Computed values

Ba7BiSb2O2 in I4/mmm | r2SCAN+rVV10 | interband ε_2 at 3 eV 9.0 | interband ε_2 at 5 eV 5.4
LaNiPd2Ga4 in R-3m, rhombohedral | r2SCAN | interband ε_2 at 3 eV 11 | interband ε_2 at 5 eV 6.8
BaCuGa6 in P4/mmm, tetragonal | r2SCAN | interband ε_2 at 0.5 eV 97 | interband ε_2 at 0.75 eV 37 | interband ε_2 at 1 eV 32 | interband ε_2 at 1.25 eV 33 | interband ε_2 at 1.5 eV 23 | interband ε_2 at 2 eV 20
SrY4S6 in Cmcm, orthorhombic | r2SCAN | interband ε_2 at 3 eV 0.95 | interband ε_2 at 5 eV 6.8